Calculations on FeNiB2 (space group Amm2) (+2.4% uniaxial strain along [010]) with PBE yield a density of states within about 0.2 eV of the Fermi level of 0.366 states/eV per atom, a mean Fermi velocity of 3.587 10⁵ m/s, a spin polarisation near the Fermi level of 15.25 % and a largest spin moment on one atom of 1.174 μB.

With WC, we obtain for TaNbW2 (space group F-43m) (at 12 GPa) a density of states within about 0.2 eV of the Fermi level of 0.591 states/eV per atom and a mean Fermi velocity of 7.854 10⁵ m/s.

With r2SCAN, we obtain for a two-dimensional (2D) nanosheet of SrZrTe6 (remark: doubtful) a work function of 4.32 eV.

With r2SCAN, we obtain for rocksalt TaC (space group Fm-3m) a density of states within about 0.2 eV of the Fermi level of 0.305 states/eV per atom and a mean Fermi velocity of 9.982 10⁵ m/s.

Calculations on MnS (space group P63/mmc) with PBE (remark: not the ground state) yield a lowest optical phonon at the zone centre (negative if imaginary) of 136.9 cm⁻¹.

Calculations on SnGeSi8C10 (space group Pm) (+3.6% shear strain between [001] and [010]) with GFN1-xTB (tight binding) yield a hole mass (harmonic mean over directions) of 1.348 m_e, an energy relative to the unstrained cell of 4.756 meV/atom and a shear stress of 3.660 GPa.

Calculations on a two-dimensional (2D) nanosheet of VMoO5 (+1% uniaxial strain in its plane, at right angles to a shortest lattice vector) with r2SCAN yield an electron affinity of 5.48 eV.

With PBE+D3(BJ), we obtain for ZrSnSe4 (space group P2/m) (on the lattice of ZrPtSe4) a mean distance to the nearest neighbour of 2.655 Å and a mean distance from the Sn site to its 6 nearest neighbours of 2.692 Å.

With CHGNet 0.3.0+D3(BJ) (machine-learned potential), we obtain for β-GaSe (space group P63/mmc) (+1.2% biaxial strain in the (0001) plane) an energy relative to the unstrained cell of 1.510 meV/atom and a mean in-plane stress, positive in tension of 1.007 GPa.

With PBEsol, we obtain for NiSn (space group Pnma) a lowest optical phonon at the zone centre (negative if imaginary) of 85.44 cm⁻¹.

Calculations on Ba4CrMo2O12 (space group R-3m) with PBE+U yield a largest spin moment on one atom of 2.120 μB.

Calculations on Ba2HgB2O6 (space group R-3m) with mBJ (remark: doubtful) yield a hole mass (harmonic mean over directions) of 1.614 m_e.

With PBE, we obtain for a two-dimensional (2D) nanosheet of Ga3Se2S (+3% biaxial strain in its plane) a mean distance to the nearest neighbour of 2.461 Å, a height between the outermost atoms of 4.831 Å, a shortest distance from Se to its first shell of neighbours of 2.521 Å and a longest distance from Se to its first shell of neighbours of 2.538 Å.

Calculations on Co2AsBr (space group P3m1) (at 4 GPa) with LDA yield a net magnetic moment of 0.36 μB/atom.

With PBEsol, we obtain for PdPtSi2 (space group P21/m) (-1.5% uniaxial strain along [010]) a volume of 14.7 Å³/atom.

With PBE+D3(BJ), we obtain for VAsBr (space group P3m1) (-1% uniaxial strain along [1-100]) a density of states within about 0.2 eV of the Fermi level of 0.712 states/eV per atom, a mean Fermi velocity of 2.342 10⁵ m/s, a spin polarisation near the Fermi level of 17.16 %, a largest spin moment on one atom of 0.638 μB, an energy relative to the unstrained cell of 0.586 meV/atom and a uniaxial stress, positive in tension of -0.854 GPa.